When N diffusion along the Σ7 (321)[-111] symmetric tilt grain boundary in bcc Mo is calculated with GGA-PBEsol (remark: the same calculation in r2SCAN missed its lab check), the activation energy for migration of interstitial N along [-111] is 0.44 eV and the activation energy for migration of interstitial N along [1-45] is 2.25 eV.

When N diffusion along the coincidence interface of W(001) with TiN(001) (8:9 lattice match, 45° rotation, strains of -0.2% and -0.2% in TiN) is calculated with r²SCAN (remark: this method missed its lab check; an idealized interface), the activation energy for migration of interstitial N along [010] is 2.48 eV and the activation energy for migration of interstitial N along [-100] is 2.48 eV.

We ran r²SCAN on N diffusion in bulk hcp Ti (remark: this method missed its lab check) and found that its energy barrier for interstitial N migration is 2.50 eV.